Task: estimate the r²SCAN+rVV10 result for a free-standing (011) film of 8 cation layers cut from polar orthorhombic (Pca21) ZrO2 (polar axis c, in-plane lattice relaxed, with areas as cut, with 1 × (OH⁻ added on the positive face and H⁺ added on the negative face) per 38 Å² cell) (remark: not checked against measurements).
Answer: relaxation of the metal-layer spacing d_1,2 compared with the bulk crystal (first layer on the positive side of the polarization) -22.5 %, relaxation of the metal-layer spacing d_2,3 compared with the bulk crystal (first layer on the positive side of the polarization) 12.0 %, relaxation of the metal-layer spacing d_3,4 compared with the bulk crystal (first layer on the positive side of the polarization) -2.1 %, relaxation of the metal-layer spacing d_4,5 compared with the bulk crystal (first layer on the positive side of the polarization) 3.2 %, relaxation of the metal-layer spacing d_5,6 compared with the bulk crystal (first layer on the positive side of the polarization) -1.2 % and relaxation of the metal-layer spacing d_6,7 compared with the bulk crystal (first layer on the positive side of the polarization) 5.4 %

Task: estimate the r²SCAN+rVV10 result for an unsupported 8-cation-layer HfO$_{2}$ (110) slab cleaved from the monoclinic P21/c phase (bare 2×1 slab) (remark: this method missed its lab check).
Answer: (d_1,2 − d$_{bulk}$)/d$_{bulk}$ for cation planes numbered from the surface (mean over both sides of the slab) -16.5 %, (d_2,3 − d$_{bulk}$)/d$_{bulk}$ for cation planes numbered from the surface (mean over both sides of the slab) 7.3 %, (d_3,4 − d$_{bulk}$)/d$_{bulk}$ for cation planes numbered from the surface (mean over both sides of the slab) -5.1 % and (d_4,5 − d$_{bulk}$)/d$_{bulk}$ for cation planes numbered from the surface (mean over both sides of the slab) 2.9 %

Q: What does r²SCAN+rVV10 give for a free-standing (101) film of 5 cation layers cut from tetragonal (P42/nmc) Hf0.5Zr0.5O2 (indexed on a 3.6 × 3.6 × 5.2 Å cell, Hf and Zr in alternate planes, with 4 × (O added as a peroxide) on each face per 45 Å² cell) (remark: not checked against measurements; it may have no barrier to the lower form; only metastable)?
A: The deviation of the cation interplanar spacing d_1,2 from its bulk value (planes indexed from the higher-vacuum-level surface) is 5.4 %, the deviation of the cation interplanar spacing d_2,3 from its bulk value (planes indexed from the higher-vacuum-level surface) is 1.6 %, the deviation of the cation interplanar spacing d_3,4 from its bulk value (planes indexed from the higher-vacuum-level surface) is 1.4 % and the deviation of the cation interplanar spacing d_4,5 from its bulk value (planes indexed from the higher-vacuum-level surface) is 3.3 %.